Simulation summary

1. interstitial W inside the layer in free-standing monolayer WS2 (2H) under 4% biaxial tension: r²SCAN+rVV10 most stable charge state for EF at midgap 0.00 e
2. interstitial S inside the layer in free-standing monolayer MoS2 (2H) under 4% biaxial tension: dielectric-dependent range-separated hybrid r²SCAN most stable charge state for EF at midgap 0.00 e, largest stable q (signed) 1 e, smallest stable q (signed) 0.00 e
3. an adatom of Cl on free-standing monolayer 2H-WSe2: r²SCAN+rVV10 most stable charge state for EF at midgap -1 e